Calculated properties

[HSE06+D3] AgC2N3 [Cmcm]: calculated band gap = 4.31 eV
[r2SCAN] Co-Pt compound CoPt7 [No. 225] (remark: doubtful): magnetic moment per atom = 0.55 Bohr magnetons per atom
[r2SCAN] hafnium gallium silicide Hf4Ga3Si5 [No. 8] (remark: without LO-TO splitting): maximum zone-center phonon frequency (no LO-TO splitting) = 382 1/cm
[PBEsol] ordered Ba0.25Sr0.75NiSi [No. 107], 1 GPa (remark: without LO-TO splitting): maximum zone-center phonon frequency (no LO-TO splitting) = 364 1/cm
[PBEsol] NiAgCu2 [P4mm] (remark: without LO-TO splitting): maximum zone-center phonon frequency (no LO-TO splitting) = 260 1/cm
[optB86b-vdW+U] half-Heusler DyPdBi (remark: not the ground state): magnetic moment per atom = 1.63 Bohr magnetons per atom
[PBEsol] C1 Mo2 N1 Ta2 [No. 6]: softest optical mode frequency at q = 0 (negative if unstable) = 134.6 1/cm, total EPC strength λ = 0.443, electron mean free path at room temperature = 6.558 nm
[HSE06] InGa5NPBi4 [Pmm2], on the lattice of InGa5NPSb4: average DOS within approximately ±0.4 eV of the Fermi level = 0.073 states/eV per atom